ZrCp(NMe2)3 adsorbed on Si(100)-(2×1), with one OH and one H on each dimer, and every OH on the same side of the row, molecularly adsorbed at 0.85 per nm² / RPBE-D3//r²SCAN+rVV10 (remark: not checked against measurements; at best metastable, as a reacted form is lower in r2SCAN+rVV10) / E_ad (negative values indicate attraction to the surface) -0.99 eV